DFT results

gas-phase reaction ZnH(NHtBu) → ZnH(NH2) + Me2C=CH2 / ωB97M(2)//PBE0-D3(BJ) (remark: not checked against measurements) / one-step activation enthalpy at 298 K: 277.7 kJ/mol
gas-phase reaction SiH4 + HF → SiH3F + H2 / ωB97M(2)//PBE0-D3(BJ) (remark: not checked against measurements; the barrier from the reactants' complex may be much higher) / one-step barrier height in enthalpy at 298 K with respect to the free reactants: 135.6 kJ/mol
the gas-phase reaction Si(NHEt)(NMe2)3 → SiH(NMe2)3 + HN=CHMe / PBE0-D3(BJ) (remark: not checked against measurements) / one-step activation enthalpy at 298 K: 308.8 kJ/mol / ΔS‡ (298 K, 1 bar), one step: -14 J/(mol K)
the gas-phase reaction HfCp2Cl2 + NH3 → HfCpCl2(NH2) + CpH / CCSD(T)//PBE0-D3(BJ) (remark: not checked against measurements; the barrier from the reactants' complex may be much higher) / one-step barrier height in enthalpy at 298 K with respect to the free reactants: 133.0 kJ/mol
gas-phase reaction CH3CH2SH + Si(NH2)(OSiH3)3 → NH3 + Si(OSiH3)3(SCH2CH3), second reactant: a molecular model of an amino group on oxide; surface modeled: silicon oxynitride / PBE0-D3(BJ)//ωB97X-D3(BJ) (remark: not checked against measurements) / H(TS) − H(separated reactants) at 298 K on the singlet (S = 0) surface: 85.5 kJ/mol
the gas-phase reaction Nb(NtBu)H(NEt2)2 → Nb(NtBu)(NEt2) + HNEt2 / ωB97M-V//PBE0-D3(BJ) (remark: not checked against measurements; the saddle lies below the separated products; the products need a change of spin) / one-step activation enthalpy at 298 K: 218.7 kJ/mol / activation Gibbs energy ΔG‡ at 298 K and 1 bar for a single step: 218 kJ/mol / activation Gibbs energy ΔG‡ at 500 K and 1 bar for a single step: 218 kJ/mol / activation Gibbs energy ΔG‡ at 700 K and 1 bar for a single step: 219 kJ/mol
gas-phase reaction MoCpH(CO)3 + NH3 → MoCp(NH2)(CO)3 + H2 / r2SCAN-D4//PBE0-D3(BJ) (remark: not checked against measurements; the barrier from the reactants' complex may be much higher) / one-step barrier height in enthalpy at 298 K with respect to the free reactants: 260.8 kJ/mol
gas-phase reaction ZnI2 + H2O → ZnI(OH) + HI / ωB97M-V (remark: not checked against measurements; the saddle lies below the separated products; the barrier from the reactants' complex may be much higher) / one-step barrier height in enthalpy at 298 K with respect to the free reactants: 88.6 kJ/mol / ΔG‡ (298 K, 1 bar), one step, relative to separated reactants: 123 kJ/mol / ΔG‡ (500 K, 1 bar), one step, relative to separated reactants: 147 kJ/mol / ΔG‡ (700 K, 1 bar), one step, relative to separated reactants: 171 kJ/mol / entropy of activation at 298 K and 1 bar (elementary step, from separated reactants): -116 J/(mol K)
gas-phase reaction HfCp2Cl2 + H2O → HfCpCl2(OH) + CpH / CCSD(T)//PBE0-D3(BJ) (remark: not checked against measurements; the barrier from the reactants' complex may be much higher) / one-step barrier height in enthalpy at 298 K with respect to the free reactants: 87.4 kJ/mol
gas-phase reaction SnMe3(OEt) → SnHMe3 + MeCHO / CCSD(T)//PBE0-D3(BJ) (remark: not checked against measurements) / one-step activation enthalpy at 298 K: 207.4 kJ/mol
the gas-phase reaction Al(CH3CH(CH2)CH3)2(N(CH3)2) → Al(CH3CH(CH2)CH3)(N(CH3)2)(CH3) + CH3CHCH2 / PBE0-D3(BJ) (remark: the same calculation in ωB97M-V missed its lab check on main-group barriers) / ΔH‡(298 K), single step: 170.5 kJ/mol / entropy of activation at 298 K and 1 bar for a single step: -7 J/(mol K)
gas-phase reaction SbH2(NHMe) → SbH + MeNH2 / PBE0-D3(BJ) (remark: not checked against measurements; the products need a change of spin) / one-step activation enthalpy at 298 K: 170.4 kJ/mol / ΔS‡ (298 K, 1 bar), one step: -1 J/(mol K)